Calculated properties

With B2GP-PLYP-D3(BJ)//ωB97X-D3(BJ), we obtain for gaseous P(tBu)Cl2 (name: (tert-butyl)dichlorophosphine) (remark: not checked against measurements) an adiabatic ionization potential of 8.58 eV, an electron affinity (adiabatic) of 0.78 eV and an anion vertical electron detachment energy (VEDE) of 2.68 eV.
With DD-RSH-CAM, we obtain for substitutional hydrogen on the nitrogen site (H_N) in monoclinic ordered Sc0.125Al0.875N [Cm] (at the 4b lattice site of an ordered alloy, surrounded by 3 aluminum and 1 scandium atoms averaging 1.91 Å from the site) a most positive thermodynamically stable charge state of 2 e and a minimum stable charge q_min of -2 e.
Calculations on the gas-phase dissociative ionization e⁻ + nOctSH → CH3CH2CH2CH2CH2CH2CH2⁺ (rearranged) + CH2SH + 2 e⁻ (parent molecule: 1-octanethiol) with CCSD(T)//ωB97X-D3(BJ) (remark: not checked against measurements) yield a thermochemical reaction threshold ΔE(0 K) of 10.42 eV.
With r²SCAN on HSE06 geometries, we obtain for substitutional nitrogen on the oxygen site adjacent to substitutional silicon on the gallium site (N_O–Si_Ga) in monoclinic ZnGaInO4 [P2/m] (Ga and Zn ordered in rows, charge +1, spin 1/2, on the O site with 2 Ga and 2 Zn at a mean 2.03 Å, about C1 symmetry, nucleus: Ga with 4 O at 1.86 to 2.15 Å and 1 N at 1.99 Å, 1.99 Å from the atom with the most spin) a nuclear quadrupole coupling constant (NQCC) of gallium-69 of 12.3 MHz and a Voronoi spin population of the atom of -0.009 electrons.
With r²SCAN+rVV10 with PBEsol's Born charges and ε∞, we obtain for perovskite-structured SrHfO3 (epitaxial (001) film at -2% misfit strain, P21/m symmetry, a_pc ≤ b_pc, single-domain state at 0 K, strain held fixed) (remark: not checked against measurements) a directionally averaged static relative permittivity ε_r of 26.7, a static dielectric constant ε_s normal to the film plane of 32.7, a static relative permittivity along the a axis of 23.6, a static ε_r along b of 23.8 and a static permittivity parallel to the c axis of 32.7.
With r²SCAN+rVV10, we obtain for the reaction IrCl2(CO)* + CO(g) → IrCl2(CO)2* at the added Ir atom (originally bonded to 3 Ir) on Ir(111) with an adatom (1.59 nm² cell) (remark: not checked against measurements; a state may be metastable) a reaction energy of the ligand uptake step of -1.87 eV.
Calculations on RuO4 adsorbed on a full inhibitor layer of benzenethiol (bound by PhSH → C6H5* + S* + ½ H2; 1.9 per nm²) on clean (0001) facet of Ru (1.57 nm² of surface per supercell) with optB88-vdW//r²SCAN+rVV10 (remark: not checked against measurements; the inhibitors move aside, over an unknown barrier) yield an E_ads of the molecule (negative = bound) of -2.97 eV.
With HISS, we obtain for interstitial O in amorphous In-Ga-Zn oxide (In:Ga:Zn = 1:4:1) (at a site where it rests at charge 0 as a peroxide ion, with O bonded to Ga at 1.92 Å, Ga at 1.95 Å, and O bonded to Zn at 2.07 Å, In at 2.25 Å) (remark: a learned potential made the glass; not checked against measurements, and a related check on crystals missed; a single hole may be bound too weakly; one site in one model) an E_CBM - E(0/−) of 1.70 eV, an E_CBM - E(−/2−) of 1.94 eV, an E(0/−) - E_VBM of 2.48 eV and an E(−/2−) - E_VBM of 2.25 eV.